Computed values

monoclinic W2Mo2SeSTe6 in Cm, monoclinic by SCAN → conduction-band effective mass 0.63 m₀
rhombohedral Al5PAs4 in R3m, rhombohedral by rev-vdW-DF2 → conduction-band effective mass 0.33 m₀
monoclinic Al4GaP4Sb in Cm, monoclinic by GGA-PBE (remark: doubtful) → conduction-band effective mass 0.35 m₀
cubic Zr3TiPd4Sn4 in P-43m, cubic by r²SCAN → conduction-band effective mass 0.64 m₀
monoclinic Ge5SSeTe3 in Cm, monoclinic by DFT-LDA → conduction-band effective mass 0.19 m₀
monoclinic Mg3CdZn2S6 in C2, monoclinic by GGA-PBEsol → conduction-band effective mass 0.21 m₀
BN in P-6m2, sheet, 5 layers by GGA-PBE (remark: doubtful) → conduction-band effective mass 0.52 m₀
trigonal Rb2LiAu3 in P-3m1, trigonal by GGA-PBEsol (remark: doubtful: the gap is so narrow that the bands may be inverted) → conduction-band effective mass 0.44 m₀
monoclinic Sn2SSe in P2_1/m, monoclinic, freestanding sheet, 1 layer thick by GLLB-SC → conduction-band effective mass 0.22 m₀
trigonal Sn2GeSeTe2 in P3m1, trigonal by DFT-LDA → conduction-band effective mass 0.40 m₀
trigonal HfSiC2 in P3m1, trigonal by DFT-LDA → conduction-band effective mass 0.33 m₀
tetragonal ScNbO4 (scandium orthoniobate) in I-4m2, tetragonal by r²SCAN (remark: doubtful) → conduction-band effective mass 0.51 m₀
orthorhombic Mg2SnZnO4 in Cmmm, orthorhombic by r²SCAN (remark: doubtful: the gap is so narrow that the bands may be inverted) → conduction-band effective mass 0.41 m₀
Ba2HfZrSO5 in Imma by GGA-PBE → conduction-band effective mass 0.53 m₀
rhombohedral InGaSe2 in R3m, rhombohedral by PBEsol+D3(BJ) (remark: doubtful: the gap is so narrow that the bands may be inverted) → conduction-band effective mass 0.06 m₀
rhombohedral In2AlGaO6 in R3, rhombohedral by DFT-LDA → conduction-band effective mass 0.23 m₀
monoclinic Bi2Sb2Se3STe2 in Pm, monoclinic, freestanding sheet, 2L by PBE+D3(BJ) → conduction-band effective mass 0.11 m₀
triclinic Mg4SnSiGe2O12 in P1, triclinic by GGA-PBEsol → conduction-band effective mass 0.28 m₀
cubic Ba2ZrPbO6 in Fm-3m, cubic by GGA-PBEsol → conduction-band effective mass 0.37 m₀
trigonal YSc2F9 in P-3m1, trigonal by DFT-LDA (remark: doubtful) → conduction-band effective mass 1.96 m₀
monoclinic GeSi5N8 in Pm, monoclinic by GGA-PBEsol → conduction-band effective mass 0.47 m₀
YSc3Al2N6 in C2 by GGA-PBE → conduction-band effective mass 0.32 m₀
monoclinic Tl3AsSe2S in Cm, monoclinic by GGA-PBEsol → conduction-band effective mass 0.28 m₀
hexagonal WS2 (tungsten(IV) sulfide) in P6_3/mmc, hexagonal by GGA-PBEsol → conduction-band effective mass 0.49 m₀